Computed values

With transition-state theory on rev-vdW-DF2//r2SCAN+rVV10, we obtain for MoO2Br2 adsorbed on NH2/NH-terminated amorphous Si3N4 (4.3 NH2/nm², 4.3 NH/nm²) (1.16 nm² periodic slab, gas held at 10 Pa) (remark: not checked against measurements; one patch of a glass that a learned potential made; the slab has a lower form) a log10 of the equilibrium site occupancy (fraction of sites) by the intact molecule at 250 °C, neglecting reactions of -2.2.
Calculations on HfCl4 adsorbed on a full inhibitor layer of butylphosphonic acid (bound by BuPO3H2 + OH* → PC4H10O3* + H2O; 0.7 per nm²) on methylated a-SiO2 representing SiOCH, with surface densities of 2.8 nm⁻² for Si-CH3 and 1.4 nm⁻² for OH (1.45 nm² periodic slab, gas held at 10 Pa) with transition-state theory on optB88-vdW//r2SCAN+rVV10 (remark: not checked against measurements; one patch of a glass that a learned potential made; the slab may have a lower form; with estimated vibrations) yield a log10 of the equilibrium site occupancy (fraction of sites) by the intact molecule at 250 °C, neglecting reactions of 0.0.
With transition-state theory on rev-vdW-DF2//r2SCAN+rVV10, we obtain for (2,4-dimethylpentadienyl)(ethylcyclopentadienyl)ruthenium adsorbed on a full inhibitor layer of 3-hexyne (bound by hexyne → C6H9* + ½ H2; 3.2 per nm²) on pristine Ru(0001) (1.57 nm² periodic slab, gas held at 10 Pa) (remark: not checked against measurements; with estimated vibrations) a log10 of the equilibrium site occupancy (fraction of sites) by the intact molecule at 250 °C, neglecting reactions of -10.0.
With transition-state theory on ωB97M-V//r2SCAN+rVV10, we obtain for SiH3Cl adsorbed on amorphous Al2O3 with 7.2 OH per nm² (1.11 nm² cell, gas at 10 Pa) (remark: not checked against measurements; includes a surface proton's move; one patch of a glass that a learned potential made; the slab has a lower form) a log10 of the equilibrium site occupancy (fraction of sites) by the intact molecule at 250 °C, neglecting reactions of -3.4.
With transition-state theory on optB88-vdW//r2SCAN+rVV10, we obtain for 1-octanethiol adsorbed on pristine W(110) (1.48 nm² periodic slab, gas held at 10 Pa) (remark: not checked against measurements) a log10 of the equilibrium site occupancy (fraction of sites) by the intact molecule at 250 °C, neglecting reactions of 0.0.
Calculations on bis(ethylcyclopentadienyl)ruthenium adsorbed on a full inhibitor layer of ethanol (bound by EtOH + OH* → C2H5O* + H2O; 5.9 per nm²), less one molecule per cell, on amorphous HfO2 with 6.7 OH/nm² (1.19 nm² periodic slab, gas held at 10 Pa) with transition-state theory on rev-vdW-DF2//r2SCAN+rVV10 (remark: not checked against measurements; one patch of a glass that a learned potential made; with estimated vibrations) yield a log10 of the equilibrium site occupancy (fraction of sites) by the intact molecule at 250 °C, neglecting reactions of -7.6.